First-principles data

Na2MgNiF7 (Imma, no. 74) | PBE+U | maximum local spin moment: 2.340 μ_B
Na2MnVO4 (C2/m) | PBE+U | maximum local spin moment: 4.550 μ_B